First-principles data

1. Rb<sub>2</sub>As<sub>2</sub>Se<sub>3</sub>S (P1): r2SCAN+rVV10 mean Bader atomic volume of rubidium 29.1 Å³, mean Bader atomic volume of arsenic 24.5 Å³, mean Bader atomic volume of selenium 37.9 Å³, mean Bader atomic volume of sulfur 35.7 Å³
2. Ba<sub>2</sub>PtGaO<sub>6</sub> (R-3m): DFT (r2SCAN) Curie point temperature 156 K, T<sub>MF</sub> 211 K, Weiss temperature 202 K, magnon energy bandwidth 168 meV